Calculated properties

With r2SCAN, we obtain for Ti diffusion along the Σ11 (332)[1-10] symmetric tilt grain boundary in bcc Mo (remark: this method missed its lab check) an E_m(Ti_Mo–V_Mo) along [1-10] of 1.89 eV, an E_m(Ti_Mo–V_Mo) along [11-3] of 1.53 eV, a migration activation energy E_m of interstitial(cy) Ti parallel to [1-10] of 1.05 eV and a migration activation energy E_m of interstitial(cy) Ti parallel to [11-3] of 0.65 eV.